At the AM05 level, the (11-20) surface of LaPdCuGa in R3m (6.5 Å film) shows a work function of 3.12 eV.
At the DFT (r2SCAN) level, the (111) surface of Y6In2N in Fm-3m (11.1 Å film) shows a work function of 3.57 eV.
According to DFT (r2SCAN), a (0001) slab of cobalt metal (Co) (about 15 Å thick) has a work function of 4.55 eV.
According to DFT (PBEsol), the (10-11) surface of Ta6Nb in R-3 (8.2 Å film) has a work function of 4.06 eV.
According to r2SCAN+rVV10+SOC, the cubic ZrAu2Ga (110) surface in Fm-3m (11.6 Å film) has a work function of 4.70 eV.
At the r2SCAN+D3(BJ)+SOC level, a (110)-oriented surface of cubic tellurium (Te) in Pm-3m (11.1 Å film) shows a work function of 4.80 eV. Measurements on Te (P3121) find a work function of 4.8 eV (photoelectric).
According to hybrid DFT (HSE06), the tetragonal Ti5NiGa4 (110) surface in P4/mmm (3.9 Å film) has a work function of 3.86 eV.
According to hybrid DFT (HSE06), the tetragonal Pd2InGa (110) surface in P4/mmm (10.9 Å film) has a work function of 4.57 eV.
According to DFT (r2SCAN), the hexagonal Ag2V3S6Te (10-10) surface in P-62m (14.1 Å film) has a work function of 4.75 eV.
At the DFT (r2SCAN) level, the monoclinic CaLa2Ni4Ga2 (010) surface in C2/m (8.3 Å film) shows a work function of 3.14 eV.
At the optPBE-vdW level, the tetragonal AgCuTl2Cl6 (100) surface in I4/mmm (13.7 Å film) shows a work function of 6.48 eV.
At the DFT (r2SCAN) level, the tetragonal Rh5Pt2 (100) surface in I4/mmm (4.0 Å film) shows a work function of 4.60 eV.
According to DFT (r2SCAN), the (110) surface of ScTi4Ir5 in P4/mmm (6.2 Å film) has a work function of 4.38 eV.
At the hybrid DFT (HSE06) level, the rhombohedral Pd3Au2In2Sn (11-20) surface in R3m (11.1 Å film) shows a work function of 4.46 eV.
According to DFT (LDA), the tetragonal CaPdBN (100) surface in P4/nmm (16.8 Å film) has a work function of 3.59 eV.
According to DFT (PBEsol), a (010) slab of Co2Ni3As2 (about 11 Å thick (on the ordered crystal's own axes), with Ru for the outermost Co) has a work function of 4.56 eV.